## amorphous oxide with a metal composition of In:Ga:Zn = 1:4:1, O atom (bonded to 2 Ga and 1 Zn; to 1 In, 1 Ga and 2 Zn without the defect; 3.51 Å from the defect) at an O vacancy holding one H (charge +1; as H on metal; the missing O was bonded to 1 In and 2 Ga; nearest metals Zn at 2.0 Å, In at 2.3 Å, Ga at 2.7 Å, Ga at 3.1 Å and Ga at 3.4 Å)
LAK on r2SCAN geometries results
remark: such values missed their lab check; a learned potential made the glass; includes a lasting rearrangement of the glass
¹⁷O quadrupole coupling constant (C_Q): -5.68 MHz

## amorphous In-Ga-Zn oxide (In:Ga:Zn = 2:1:1), O atom (bonded to 1 In and 1 Ga; to 1 In and 2 Ga without the defect; 1.69 Å from the defect) at an O vacancy holding two H (charge +2; as one H on metal and a hydroxyl; the missing O was bonded to 2 Ga and 1 Zn; nearest metals Ga at 1.8 Å, Ga at 1.9 Å, Zn at 2.1 Å, Ga at 2.5 Å and Ga at 3.7 Å)
LAK on r2SCAN geometries results
remark: such values missed their lab check; a learned potential made the glass
¹⁷O quadrupole coupling constant (C_Q): -4.44 MHz

## a-InZnO (In:Zn = 1:1), O atom (bonded to 3 In and 1 Zn; 3.41 Å from the defect) at an O vacancy (charge 0; the missing O was bonded to 4 In; nearest metals In at 1.7 Å, In at 2.2 Å, In at 2.3 Å, In at 2.6 Å and Zn at 3.1 Å)
LAK on r2SCAN geometries results
remark: such values missed their lab check; a learned potential made the glass; includes a lasting rearrangement of the glass
¹⁷O quadrupole coupling constant (C_Q): 2.71 MHz

## amorphous In-Ga oxide (In:Ga = 1:1), O atom (bonded to 1 In and 2 Ga; to 2 In and 2 Ga without the defect; 2.29 Å from the defect) at an O vacancy (charge 0; the missing O was bonded to 1 In and 2 Ga; nearest metals Ga at 1.6 Å, In at 1.6 Å, Ga at 2.7 Å, Ga at 3.0 Å and In at 3.2 Å)
LAK on r2SCAN geometries results
remark: such values missed their lab check; a learned potential made the glass; the sign means little, as η is near 1
¹⁷O quadrupole coupling constant (C_Q): 3.22 MHz

## melt-quenched amorphous InGaZnO4 (quench rate 270 K/ps), O atom (bonded to 3 In and 1 Zn; 3.39 Å from the defect) at an O vacancy (charge 0; the missing O was bonded to 2 In and 1 Ga; nearest metals In at 1.7 Å, In at 1.8 Å, Ga at 2.4 Å, Ga at 3.5 Å and In at 3.7 Å)
r2SCAN meta-GGA results
remark: such values missed their lab check; a learned potential made the glass; includes a lasting rearrangement of the glass
¹⁷O quadrupole coupling constant (C_Q): 1.24 MHz
asymmetry parameter η of the electric field gradient tensor: 0.65

## amorphous Ga2O3 (a-Ga2O3), O atom (bonded to 3 Ga; 2.60 Å from the defect) at interstitial H (charge -1; as H on metal; nearest metals Ga at 1.5 Å, Ga at 2.9 Å, Ga at 2.9 Å, Ga at 3.0 Å and Ga at 3.0 Å)
LAK on r2SCAN geometries results
remark: such values missed their lab check; a learned potential made the glass; usually not the lowest form at this charge; includes a lasting rearrangement of the glass
¹⁷O quadrupole coupling constant (C_Q): 6.26 MHz

## amorphous In-Ga-Zn oxide (In:Ga:Zn = 2:2:1), O atom (bonded to 1 In, 1 Ga and 2 Zn at 1.87 to 2.33 Å), defect-free, quenched sample 6
HSE06 on r2SCAN geometries results
remark: such values missed their lab check; a learned potential made the glass
¹⁷O quadrupole coupling constant (C_Q): 4.25 MHz

## amorphous oxide with a metal composition of In:Ga:Zn = 2:1:3, O atom (neighbours Ga at 1.90 Å (which has 5 O), In at 2.04 Å (5 O), In at 2.15 Å (6 O), Zn at 2.36 Å (4 O); 2.34 Å from the defect) at interstitial H (charge -1; as H on metal; nearest metals Zn at 1.6 Å, Zn at 1.7 Å, In at 2.9 Å, In at 3.1 Å and Zn at 3.3 Å)
r2SCAN meta-GGA results
remark: such values missed their lab check; a learned potential made the glass; usually not the lowest form at this charge; the sign means little, as η is near 1
¹⁷O quadrupole coupling constant (C_Q): -4.06 MHz
asymmetry parameter η of the electric field gradient tensor: 0.99

## amorphous In-Ga oxide (In:Ga = 1:5), O atom (of a hydroxyl; neighbours Ga at 1.83 Å (which has 4 O), Ga at 2.07 Å (5 O); H at 0.983 Å; 0.98 Å from the defect) at interstitial H (charge +1; as a hydroxyl; nearest metals Ga at 2.3 Å, Ga at 2.6 Å, Ga at 2.6 Å, Ga at 2.7 Å and Ga at 2.9 Å)
r2SCAN meta-GGA results
remark: such values missed their lab check; a learned potential made the glass
¹⁷O quadrupole coupling constant (C_Q): 7.23 MHz
asymmetry parameter η of the electric field gradient tensor: 0.61

## amorphous oxide with a metal composition of In:Ga:Zn = 1:1:4, O atom (bonded to 2 In and 2 Zn; 3.29 Å from the defect) at an O vacancy holding one H (charge -1; as H on metal; the missing O was bonded to 1 In and 3 Zn; nearest metals Ga at 1.5 Å, In at 1.8 Å, Zn at 2.5 Å, Zn at 2.6 Å and Zn at 3.3 Å)
HSE06 on r2SCAN geometries results
remark: such values missed their lab check; a learned potential made the glass; metals trap two of the electrons, and in HSE06 such forms are almost never as stable as charge +1
¹⁷O quadrupole coupling constant (C_Q): -2.23 MHz

## amorphous oxide with a metal composition of In:Ga:Zn = 1:1:2, O atom (bonded to 1 In, 1 Ga and 2 Zn; 2.70 Å from the defect) at interstitial H (charge +1; as a hydroxyl; nearest metals Zn at 2.2 Å, Zn at 2.4 Å, Zn at 2.5 Å, Ga at 2.5 Å and In at 2.7 Å)
r2SCAN meta-GGA results
remark: such values missed their lab check; a learned potential made the glass
¹⁷O quadrupole coupling constant (C_Q): 3.28 MHz
asymmetry parameter η of the electric field gradient tensor: 0.51

## amorphous oxide with a metal composition of In:Ga:Zn = 1:2:1, O atom (bonded to 2 In and 2 Zn; 2.94 Å from the defect) at an O vacancy (charge 0; the missing O was bonded to 2 Ga and 1 Zn; nearest metals Ga at 1.5 Å, Ga at 1.6 Å, Zn at 2.1 Å, Zn at 3.4 Å and Ga at 3.5 Å)
LAK on r2SCAN geometries results
remark: such values missed their lab check; a learned potential made the glass
¹⁷O quadrupole coupling constant (C_Q): 2.04 MHz

## amorphous oxide with a metal composition of In:Ga:Zn = 3:1:1, O atom (bonded to 3 In and 1 Ga at 1.95 to 2.25 Å), undefected host, quenched structure no. 4
r2SCAN meta-GGA results
remark: such values missed their lab check; a learned potential made the glass
¹⁷O quadrupole coupling constant (C_Q): 2.53 MHz
asymmetry parameter η of the electric field gradient tensor: 0.48

## amorphous oxide with a metal composition of In:Ga:Zn = 3:1:2, O atom (bonded to 2 In, 1 Ga and 1 Zn at 1.88 to 2.16 Å), undefected host, quenched structure no. 2
r2SCAN with semicore states results
remark: such values missed their lab check; a learned potential made the glass
¹⁷O quadrupole coupling constant (C_Q): 2.93 MHz

## a-InGaO (In:Ga = 1:2), O atom (bonded to 2 In and 2 Ga; 3.89 Å from the defect) at interstitial H (charge -1; as a hydroxyl; nearest metals In at 2.6 Å, In at 2.7 Å, Ga at 2.9 Å, Ga at 3.0 Å and Ga at 3.2 Å)
LAK on r2SCAN geometries results
remark: such values missed their lab check; a learned potential made the glass; metals trap two of the electrons, and in HSE06 such forms are almost never as stable as charge +1; includes a lasting rearrangement of the glass
¹⁷O quadrupole coupling constant (C_Q): -2.69 MHz

## a-GaZnO (Ga:Zn = 1:5), O atom (bonded to 1 Ga and 3 Zn at 1.86 to 2.23 Å), undefected host, quenched structure no. 2
HSE06 on r2SCAN geometries results
remark: such values missed their lab check; a learned potential made the glass
¹⁷O quadrupole coupling constant (C_Q): -1.60 MHz

## amorphous oxide with a metal composition of In:Ga:Zn = 5:1:3, O atom (bonded to 2 In and 1 Ga; 3.14 Å from the defect) at interstitial H (charge -1; as H on metal; nearest metals In at 1.8 Å, Zn at 1.9 Å, In at 2.3 Å, Ga at 2.5 Å and Zn at 3.4 Å)
r2SCAN meta-GGA results
remark: such values missed their lab check; a learned potential made the glass; usually not the lowest form at this charge
¹⁷O quadrupole coupling constant (C_Q): 5.51 MHz
asymmetry parameter η of the electric field gradient tensor: 0.36

## amorphous In2O3 (a-In2O3), O atom (bonded to 4 In; 3.63 Å from the defect) at an O vacancy (charge +2; the missing O was bonded to 4 In; nearest metals In at 2.1 Å, In at 2.2 Å, In at 2.3 Å, In at 2.7 Å and In at 3.5 Å)
HSE06 on r2SCAN geometries results
remark: such values missed their lab check; a learned potential made the glass; the structure isn't a minimum in HSE06; includes a lasting rearrangement of the glass
¹⁷O quadrupole coupling constant (C_Q): 3.12 MHz

## a-InZnO (In:Zn = 1:3), O atom (bonded to 1 In and 3 Zn; 2.80 Å from the defect) at interstitial H (charge +1; as a hydroxyl; nearest metals Zn at 2.3 Å, Zn at 2.4 Å, Zn at 2.5 Å, Zn at 2.6 Å and Zn at 2.7 Å)
r2SCAN meta-GGA results
remark: such values missed their lab check; a learned potential made the glass; the sign means little, as η is near 1
¹⁷O quadrupole coupling constant (C_Q): 0.94 MHz
asymmetry parameter η of the electric field gradient tensor: 0.99

## amorphous oxide with a metal composition of In:Ga:Zn = 5:1:6, O atom (bonded to 2 In and 2 Zn at 1.92 to 2.29 Å), undefected host, quenched structure no. 3
r2SCAN with semicore states results
remark: such values missed their lab check; a learned potential made the glass
¹⁷O quadrupole coupling constant (C_Q): -1.67 MHz

## amorphous oxide with a metal composition of In:Ga:Zn = 2:3:1, O atom (bonded to 3 Ga; 3.90 Å from the defect) at an O vacancy (charge +2; the missing O was bonded to 1 In and 2 Ga; nearest metals In at 2.2 Å, Ga at 2.2 Å, Ga at 2.3 Å, In at 3.4 Å and Zn at 3.4 Å)
HSE06 on r2SCAN geometries results
remark: such values missed their lab check; a learned potential made the glass
¹⁷O quadrupole coupling constant (C_Q): 5.61 MHz

## a-InZnO (In:Zn = 1:2), O atom (neighbours In at 2.06 Å (which has 3 O), In at 2.19 Å (6 O), In at 2.20 Å (6 O); 1.71 Å from the defect) at an O vacancy holding two H (charge 0; as two H on metals; the missing O was bonded to 4 In; nearest metals In at 2.3 Å, In at 2.6 Å, In at 2.6 Å, In at 2.8 Å and Zn at 3.0 Å)
HSE06 on r2SCAN geometries results
remark: such values missed their lab check; a learned potential made the glass
¹⁷O quadrupole coupling constant (C_Q): 4.70 MHz
asymmetry parameter η of the electric field gradient tensor: 0.71

## amorphous In-Zn oxide (In:Zn = 1:5), O atom (bonded to 3 In; 2.70 Å from the defect) at interstitial H (charge +1; as a hydroxyl; nearest metals Zn at 2.4 Å, In at 2.8 Å, Zn at 2.8 Å, Zn at 2.8 Å and In at 2.9 Å)
LAK on r2SCAN geometries results
remark: such values missed their lab check; a learned potential made the glass; includes a lasting rearrangement of the glass; the sign means little, as η is near 1
¹⁷O quadrupole coupling constant (C_Q): -3.68 MHz

## amorphous oxide with a metal composition of In:Ga:Zn = 4:1:1, O atom (bonded to 3 In and 1 Ga; 2.54 Å from the defect) at an O vacancy holding one H (charge +1; as H on metal; the missing O was bonded to 2 In and 1 Ga; nearest metals In at 2.0 Å, In at 2.2 Å, Ga at 2.9 Å, In at 3.3 Å and In at 3.9 Å)
r2SCAN meta-GGA results
remark: such values missed their lab check; a learned potential made the glass; includes a lasting rearrangement of the glass
¹⁷O quadrupole coupling constant (C_Q): 2.21 MHz
asymmetry parameter η of the electric field gradient tensor: 0.49

## amorphous oxide with a metal composition of In:Ga:Zn = 10:1:1, O atom (bonded to 1 In and 2 Ga; 3.41 Å from the defect) at an O vacancy holding two H (charge +2; as one H on metal and a hydroxyl; the missing O was bonded to 3 In; nearest metals In at 1.8 Å, In at 2.3 Å, In at 2.3 Å, In at 3.2 Å and In at 3.6 Å)
LAK on r2SCAN geometries results
remark: such values missed their lab check; a learned potential made the glass
¹⁷O quadrupole coupling constant (C_Q): 5.07 MHz

## amorphous oxide with a metal composition of In:Ga:Zn = 4:2:3, O atom (bonded to 3 Ga and 1 Zn; 3.95 Å from the defect) at interstitial H (charge +1; as a hydroxyl; nearest metals Zn at 2.5 Å, In at 2.6 Å, In at 2.9 Å, In at 3.1 Å and Ga at 3.2 Å)
r2SCAN meta-GGA results
remark: such values missed their lab check; a learned potential made the glass
¹⁷O quadrupole coupling constant (C_Q): 2.69 MHz
asymmetry parameter η of the electric field gradient tensor: 0.73